Simulation summary

YAgSnTe3 (001) in No. 11, 9.4 Å slab | DFT-LDA | ionization potential (IP) 5.47 eV
Mg3Pt12Bi in P4/mmm, Ag substituting for Pt (site 3 of 5), 1 in 24 | r2SCAN+rVV10 | DOS within ~0.4 eV of EF 0.600 states/eV per atom
WMoS3Se, In substituting for W in a sheet, 1 in 6 | HISS (remark: doubtful) | computed largest energy gap near the Fermi level 1.089 eV
Zr2Sn3S3Se7 in No. 8, neutral F(i) center, 30 atoms per supercell | rVV10 | DOS within ~0.4 eV of EF 0.156 states/eV per atom
Ta2RuPt in I4/mmm, Fe substituting for Ru, 1 in 8 | hybrid DFT (HSE06) | substitutional energy 2.12 eV
SnSSe in No. 15, two-dimensional crystal, N = 2 layers | HISS | computed smallest direct gap 2.248 eV | hole effective mass (harmonic mean over directions) 0.607 mₑ
Cu4In2SnBi in Pmm2 | DFT (PBEsol) | polycrystalline P-wave velocity 3.881 km/s | polycrystalline transverse sound velocity 1.997 km/s | θD from the mean sound velocity 250.7 K
YbZnSn, film with its surfaces parallel to the (11-20) planes, roughly 9 Å in thickness, outermost Sn sites occupied by Pb | HSEsol | computed band-gap energy 0.00 eV